Calculated properties

aqueous-phase scission of the yttrium–oxygen bond in Y(OH)F(H₂O)-OY(OH)₂(H₂O) (a molecular model for Y₂O₃) by the HF₂⁻ ion, 3 additional explicit waters, etchant concentration 1 mol/L, via initial coordination of the entering group to the metal by LC-ωPBE-D3(BJ)/SMD//B3LYP-D4 (remark: this method missed its lab check; the change with temperature is unreliable; the metal has fewer neighbors than in many solids, so may react far more easily than its film; the metal may hold too few waters; ωB97M-V's barriers on metals are below measured ones; forms with a further bridge, which can be much lower, were left out) → lg(k/s⁻¹) per bond from Eyring theory at 80 °C and c(etchant) = 1 mol/L 5.9
InCl₂(H₂O)-SbH₂ + Br₂ reaction in water (In–Sb bond oxidation, cluster model of InSb), 3 extra explicit H2O, [etchant] = 1 M, multistep oxidation pathway by LC-ωPBE-D3(BJ)/SMD//B3LYP-D4 (remark: this method missed its lab check; the change with temperature is unreliable; rough, as its top isn't a saddle; the metal has fewer neighbors than in many solids, so may react far more easily than its film; the metal may hold too few waters; ωB97M-V's barriers on metals are below measured ones) → lg(k/s⁻¹) per bond from Eyring theory at 80 °C and c(etchant) = 1 mol/L 8.8
aqueous-phase scission of the silicon–germanium bond in SiH(GeH₃)₂-GeH₃ (a molecular model for SiGe) by the NH₂O⁻ ion, explicit solvation by 3 further H2O, 1 mol dm⁻³ etchant, by an associative mechanism by ωB97M-V/C-PCM//B3LYP-D4 (remark: this method missed its lab check; the change with temperature is unreliable; ωB97M-V's barriers for Ge and SiGe are far above those from measured etch rates) → lg(k/s⁻¹) per bond from Eyring theory at 80 °C and c(etchant) = 1 mol/L 3.9
the aqueous cleavage of the Si-N bond of Si(NH2)F2-N(SiH3)2 (a cluster model of silicon nitride) by H3PO4 with H3O⁺, 3 further explicit waters, etchant at 1 mol/L, its parts already together, associative path by LC-ωPBE-D3(BJ)/SMD//B3LYP-D4 (remark: this method missed its lab check; the change with temperature is unreliable; probably overstates the barrier, as another protonated group would leave first; ωB97M-V's Si-N barriers are far below those from measured etch rates) → log10 of the Eyring rate constant per bond (s⁻¹) at 80 °C and 1 M preassociated etchant 7.0, log10 of the Eyring rate constant per bond (s⁻¹) at 160 °C and 1 M preassociated etchant 8.2
HCl-assisted oxidation by H₂O₂ in water of the Si-Ge bond in a SiH₃-GeH₃ cluster representing SiGe, 1 mol dm⁻³ preassociated etchant, 3 further water molecules treated explicitly, oxidation in one elementary step by ωB97M-V/C-PCM//B3LYP-D4 (remark: this method missed its lab check; the change with temperature is unreliable; ωB97M-V's barriers for Ge and SiGe are far above those from measured etch rates) → log10 of the Eyring rate constant per bond (s⁻¹) at 80 °C and 1 M preassociated etchant -8.2
Si–N bond-breaking reaction between OH⁻ and a cluster mimicking silicon nitride (Si(NHSiH₃)₂(OH)-NHSiH₃) under aqueous conditions, explicit solvation by 3 further H2O, 1 mol dm⁻³ etchant, by an associative mechanism by LC-ωPBE-D3(BJ)/SMD//B3LYP-D4 (remark: this method missed its lab check; ωB97M-V's Si-N barriers are far below those from measured etch rates) → lg(k/s⁻¹) per bond from Eyring theory at 25 °C and c(etchant) = 1 mol/L 1.9
oxidative reaction of CH3C(O)OOH with the Si–H bond of Si(SiH₃)₃–H (a molecular model of silicon) in aqueous medium, 3 extra explicit waters, c(etchant) = 1 mol/L, oxidation in one step by ωB97M-V/C-PCM//B3LYP-D4 (remark: this method missed its lab check; another saddle is lower in this method) → lg(k/s⁻¹) per bond from Eyring theory at 25 °C and c(etchant) = 1 mol/L -14.4
the aqueous cleavage of the Si-O bond of Si(CH3)2(OH)-OSi(OH)3 (a cluster model of a low-k organosilicate) by HF2⁻ with NH4⁺, 3 further explicit waters, etchant at 1 mol/L, its parts already together, associative path by ωB97M-V/C-PCM//B3LYP-D4 (remark: this method missed its lab check; the change with temperature is unreliable) → log10 of the Eyring rate constant per bond (s⁻¹) at 80 °C and 1 M preassociated etchant 0.4
Si–Si bond scission by OH⁻ in water for the silicon model cluster SiF₃–SiH₂OH, explicit solvation by 3 further H2O, 1 mol dm⁻³ etchant, by an associative mechanism by LC-ωPBE-D3(BJ)/SMD//B3LYP-D4 (remark: this method missed its lab check; the change with temperature is unreliable) → lg(k/s⁻¹) per bond from Eyring theory at 80 °C and c(etchant) = 1 mol/L -4.1
Zr–O bond cleavage in Zr(OH)₃-OZr(OH)₃ (ZrO₂ cluster model) by HO₂⁻ in aqueous solution with the anion's O–O bond left intact, 3 additional explicit waters, etchant concentration 1 mol/L, via initial coordination of the entering group to the metal by r2SCAN-D4/SMD//B3LYP-D4 (remark: this method missed its lab check; the change with temperature is unreliable; the metal has fewer neighbors than in many solids, so may react far more easily than its film; the metal may hold too few waters; ωB97M-V's barriers on metals are below measured ones; forms with a further bridge, which can be much lower, were left out) → lg(k/s⁻¹) per bond from Eyring theory at 80 °C and c(etchant) = 1 mol/L 7.3